First-principles data

## YRh (space group Cmcm)
PBE results
mass density: 7.46 g/cm³
cohesive energy: 5.73 eV atom⁻¹
DOS at E_F: 0.21 per eV per atom

## Bi2Zn5Si4F36 (space group #147)
HSE06+D3 results
calculated VBM–CBM gap: 4.87 eV

## (0001)-oriented Li3LaBi2 surface (space group #164), alternative termination
r2SCAN+rVV10 results
remark: may be polar
E_surf: 0.73 J/m2

## LaZn2 (space group #74)
r2SCAN results
net magnetic moment μ: 0.00 Bohr magnetons per atom